Calculated properties

Compound; System; Functional; Remark; Principal ¹¹⁵In hyperfine coupling constant of smallest magnitude [MHz]; Principal ¹¹⁵In hyperfine coupling constant of intermediate magnitude [MHz]; ¹¹⁵In hyperfine A-tensor eigenvalue with the largest absolute value [MHz]
c-diindium trioxide; interstitial hydrogen atom complexed with zinc replacing indium, charge +1, spin 1/2, on the In site with 6 O at a mean 2.19 Å, about C1 symmetry, nucleus: In with 6 O at 2.12 to 2.27 Å, 2.27 Å from the atom with the most spin; HSE06 hybrid DFT; the isotropic part lacks core polarization; -48.0; -50.0; -55.4